{"compound": "Ta2W3", "space_group": "No. 123", "method": "HSE", "DOS within ~0.2 eV of EF [states/eV per atom]": 0.508}
{"compound": "ZrAu2", "space_group": "No. 139", "method": "GGA-PBEsol", "DOS within ~0.2 eV of EF [states/eV per atom]": 0.548, "average Fermi velocity [10⁵ m/s]": 2.384}